Within r2SCAN + T-matrix and Boltzmann transport, an iridium substitutional on carbon in 4H-SiC in P63mc (defects of charge +1 on quasi-cubic C sites of the 4H lattice, mean over crystal directions, ignoring scattering by free carriers) (remark: this method missed its lab check on dopants that give free carriers; the defect's scattering is probably a little low) is found to have a defect concentration giving Δκ_L/κ_L,0 = −10% at 300 K of 2e+18 per cm³ and a defect concentration giving Δκ_L/κ_L,0 = −50% at 300 K of 3.6e+19 per cm³.
Interstitial Fe in C in Fd-3m (charge +1, 1 unpaired electron, no free-carrier scattering) was studied in HSE06 (partly with r2SCAN force constants) + T-matrix and Boltzmann transport (remark: the same calculation in r2SCAN missed its lab check on dopants that give free carriers; leaves out scattering by the defect's spin or reorientation; from a small supercell, whose images affect the defect strongly), where its defect concentration giving Δκ_L/κ_L,0 = −10% at 300 K equals 7.3e+17 per cm³ and its defect concentration giving Δκ_L/κ_L,0 = −50% at 300 K equals 9.4e+18 per cm³.
Within PBEsol (partly with r2SCAN force constants) + T-matrix and Boltzmann transport, a carbon substitutional on oxygen in MgO (neutral charge state, spin magnetic moment 2 μ_B) (remark: the same calculation in r2SCAN missed its lab check; leaves out scattering by the defect's spin or reorientation; the change in the bonds probably reaches beyond the atoms calculated) is found to have a defect concentration giving Δκ_L/κ_L,0 = −10% at 300 K of 4.5e+19 per cm³ and a defect concentration giving Δκ_L/κ_L,0 = −50% at 300 K of 6.6e+20 per cm³.
C on Al's site in zinc-blende AlP in F-43m (charge +1, no free-carrier scattering) was studied in r2SCAN + T-matrix and Boltzmann transport (remark: this method missed its lab check on dopants that give free carriers; the defect's scattering is probably a little low), where its defect concentration giving Δκ_L/κ_L,0 = −10% at 300 K equals 1.1e+19 per cm³ and its defect concentration giving Δκ_L/κ_L,0 = −50% at 300 K equals 2e+20 per cm³.
Within HSE06 (partly with r2SCAN force constants) + T-matrix and Boltzmann transport, a tin substitutional on aluminum in alpha-Al2O3 in R-3c (-1 charge state, excluding phonon scattering by free carriers, isotropic average) (remark: the same calculation in r2SCAN missed its lab check on dopants that give free carriers; the defect's scattering is probably a little low; may not be converged in the phonon mesh) is found to have a defect concentration giving Δκ_L/κ_L,0 = −10% at 300 K of 1.6e+19 per cm³ and a defect concentration giving Δκ_L/κ_L,0 = −50% at 300 K of 2.8e+20 per cm³.
Within HSE06 (partly with r2SCAN force constants) + T-matrix and Boltzmann transport, V on Zn's site in ZnInGaO4 in R3m (ordered model, charge +3, no free-carrier scattering, averaged over directions) (remark: the same calculation in r2SCAN missed its lab check on dopants that give free carriers; the defect's scattering is probably a little low; the real, disordered material conducts heat much less well) is found to have a defect concentration giving Δκ_L/κ_L,0 = −10% at 300 K of 1.5e+19 per cm³ and a defect concentration giving Δκ_L/κ_L,0 = −50% at 300 K of 3.3e+20 per cm³.
Within r2SCAN + T-matrix and Boltzmann transport, a silicon interstitial in AlN (+2 charge state, excluding phonon scattering by free carriers, isotropic average) (remark: this method missed its lab check on dopants that give free carriers; the defect's scattering is probably a little low; rough, as a distortion around the defect is nearly unstable) is found to have a defect concentration giving Δκ_L/κ_L,0 = −10% at 300 K of 3e+18 per cm³ and a defect concentration giving Δκ_L/κ_L,0 = −50% at 300 K of 4.3e+19 per cm³.
Within PBEsol (partly with r2SCAN force constants) + T-matrix and Boltzmann transport, a magnesium substitutional on germanium in zinc-blende Ge0.5Si0.5 (ordered supercell, q = 0, 2 unpaired spins) (remark: the same calculation in r2SCAN missed its lab check; leaves out scattering by the defect's spin or reorientation; the change in the bonds probably reaches beyond the atoms calculated; rough, as its electronic state depends on the k-points; the real, disordered material conducts heat much less well) is found to have a defect concentration giving Δκ_L/κ_L,0 = −10% at 300 K of 2.6e+18 per cm³ and a defect concentration giving Δκ_L/κ_L,0 = −50% at 300 K of 4.1e+19 per cm³.